When an O atom (bonded to 1 In, 1 Ga and 2 Zn at 1.84 to 2.14 Å) in amorphous In-Ga-Zn-O (In:Ga:Zn = 1:3:2) (defect-free quenched configuration #2) is calculated with r²SCAN with semicore states (remark: such values missed their lab check; a learned potential made the glass), the nuclear quadrupole coupling constant C_Q of ¹⁷O is 2.90 MHz.
We ran HSE06 on r²SCAN geometries on an O atom (bonded to 1 In and 2 Ga; 2.65 Å from the defect) at an O vacancy holding one H (charge +1; as H on metal; the missing O was bonded to 1 In, 1 Ga and 1 Zn; nearest metals Ga at 2.0 Å, In at 2.1 Å, Zn at 2.7 Å, In at 3.1 Å and Ga at 3.4 Å) in amorphous InGaZnO4 (cooled at 270 K/ps) (remark: such values missed their lab check; a learned potential made the glass) and found that its nuclear quadrupole coupling constant C_Q of ¹⁷O is 5.94 MHz.
We ran r2SCAN on an O atom (bonded to 1 In and 3 Zn; 3.62 Å from the defect) at an O vacancy (charge +2; the missing O was bonded to 2 In and 1 Ga; nearest metals In at 2.2 Å, Ga at 2.5 Å, In at 2.5 Å, Zn at 3.4 Å and In at 3.9 Å) in amorphous In-Ga-Zn-O (In:Ga:Zn = 1:1:2) (remark: such values missed their lab check; a learned potential made the glass; includes a lasting rearrangement of the glass) and found that its nuclear quadrupole coupling constant C_Q of ¹⁷O is 0.84 MHz and its EFG asymmetry parameter η is 0.55.
When an O atom (bonded to 2 In and 1 Zn; 3.57 Å from the defect) at an O vacancy (charge 0; the missing O was bonded to 2 In and 1 Zn; nearest metals In at 1.3 Å, In at 2.2 Å, Zn at 2.8 Å, Ga at 3.2 Å and In at 3.5 Å) in amorphous In-Ga-Zn-O (In:Ga:Zn = 3:1:1) is calculated with r2SCAN (remark: such values missed their lab check; a learned potential made the glass; includes a lasting rearrangement of the glass), the nuclear quadrupole coupling constant C_Q of ¹⁷O is 4.13 MHz and the EFG asymmetry parameter η is 0.58.
We ran LAK on r²SCAN geometries on an O atom (bonded to 3 In; 3.88 Å from the defect) at an O vacancy holding two H (charge +2; as one H on metal and a hydroxyl; the missing O was bonded to 2 In, 1 Ga and 1 Zn; nearest metals In at 1.6 Å, Ga at 2.4 Å, In at 2.5 Å, Zn at 2.8 Å and In at 3.7 Å) in amorphous In-Ga-Zn-O (In:Ga:Zn = 4:1:1) (remark: such values missed their lab check; a learned potential made the glass) and found that its nuclear quadrupole coupling constant C_Q of ¹⁷O is 3.70 MHz.
When an O atom (bonded to 1 In, 1 Ga and 2 Zn; 3.68 Å from the defect) at an O vacancy holding one H (charge +1; as H on metal; the missing O was bonded to 3 In and 1 Zn; nearest metals In at 2.1 Å, In at 2.3 Å, Zn at 2.3 Å, In at 2.4 Å and Zn at 3.2 Å) in amorphous In-Ga-Zn-O (In:Ga:Zn = 4:2:3) is calculated with HSE06 on r²SCAN geometries (remark: such values missed their lab check; a learned potential made the glass), the nuclear quadrupole coupling constant C_Q of ¹⁷O is -2.24 MHz.
We ran LAK on r²SCAN geometries on an O atom (bonded to 1 Ga and 2 Zn; 3.15 Å from the defect) at interstitial H (charge -1; as a hydroxyl; nearest metals Ga at 2.4 Å, Zn at 2.5 Å, Zn at 2.5 Å, In at 2.6 Å and Ga at 2.8 Å) in amorphous In-Ga-Zn-O (In:Ga:Zn = 1:2:1) (remark: such values missed their lab check; a learned potential made the glass; metals trap two of the electrons, and in HSE06 such forms are almost never as stable as charge +1) and found that its nuclear quadrupole coupling constant C_Q of ¹⁷O is 4.84 MHz.
We ran r2SCAN on an O atom (bonded to 2 In and 2 Zn at 1.85 to 2.25 Å) in amorphous In-Ga-Zn-O (In:Ga:Zn = 1:3:6) (defect-free quenched configuration #2) (remark: such values missed their lab check; a learned potential made the glass) and found that its nuclear quadrupole coupling constant C_Q of ¹⁷O is 1.75 MHz and its EFG asymmetry parameter η is 0.20.
We ran HSE06 on r²SCAN geometries on an O atom (bonded to 2 In and 1 Zn at 1.98 to 2.09 Å) in amorphous In-Ga-Zn-O (In:Ga:Zn = 2:1:1) (defect-free quenched configuration #2) (remark: such values missed their lab check; a learned potential made the glass) and found that its nuclear quadrupole coupling constant C_Q of ¹⁷O is 3.99 MHz.
We ran HSE06 on r²SCAN geometries on an O atom (bonded to 4 In; 3.74 Å from the defect) at interstitial H (charge -1; as a hydroxyl; nearest metals In at 2.6 Å, In at 2.7 Å, In at 3.0 Å, In at 3.1 Å and In at 3.2 Å) in amorphous In2O3 (remark: such values missed their lab check; a learned potential made the glass; it may ionize in a larger cell; metals trap two of the electrons, and in HSE06 such forms are almost never as stable as charge +1; includes a lasting rearrangement of the glass) and found that its nuclear quadrupole coupling constant C_Q of ¹⁷O is -2.47 MHz.